Simulation summary

Rb3SbF6 in R3 by PBEsol+D3(BJ) => mean electron effective mass 1.94 m_e
BeCuGaS3 in Cc, fixed BeCuGaSe3 cell by r²SCAN => mean electron effective mass 0.22 m_e
ordered BaSe0.8Te0.2 in I4/m by GGA-PBEsol (remark: doubtful) => mean electron effective mass 0.38 m_e
PbHfS3 in Pm-3m by GGA-PBEsol (remark: doubtful) => mean electron effective mass 0.23 m_e
PbHgZn2Te2Se2 in P1 by HSE06 => mean electron effective mass 0.29 m_e
Hf2SnS2Se4 in P3m1, at 1 GPa by GLLB-SC => mean electron effective mass 0.47 m_e
C5N4 in R3c, at 3 GPa by HLE17 (remark: doubtful) => mean electron effective mass 2.24 m_e
caesium uranate (Cs2UO4) in Cmmm by GGA-PBEsol (remark: doubtful) => mean electron effective mass 5.19 m_e
CsLiSn4Cl10 in I422 by r²SCAN (remark: doubtful) => mean electron effective mass 0.55 m_e
RbNaMnH6 in F-43m by GGA-PBEsol => mean electron effective mass 2.32 m_e
aluminium nitride (AlN) in Fm-3m, +1.5% [001] uniaxial strain by MN12-L => mean electron effective mass 0.36 m_e
NaLaRuH6 in F-43m by PBEsol+U+SOC => mean electron effective mass 0.69 m_e